First-principles data

At the r²SCAN level, tantalum at an interstitial site (Ta_i) in ordered Mg0.25Zn0.75Se (P-43m) (ordered alloy) shows a Bader charge on Ta for defect charge state q = +5 of 1.83 e, a Bader charge on Ta for defect charge state q = +4 of 1.63 e, a Bader charge on Ta for defect charge state q = +3 of 1.45 e, a Bader charge on Ta for defect charge state q = +2 of 1.16 e, a Bader charge on Ta for defect charge state q = +1 of 1.09 e and a Bader charge on Ta for defect charge state q = -1 of 1.03 e.
At the r2SCAN+rVV10 level, tantalum at an interstitial site (Ta_i) in tellurobismuthite (bismuth(III) telluride) shows a Bader charge on Ta for defect charge state q = +5 of 1.53 e, a Bader charge on Ta for defect charge state q = +4 of 1.45 e, a Bader charge on Ta for defect charge state q = +3 of 1.30 e and a Bader charge on Ta for defect charge state q = +1 of 1.14 e.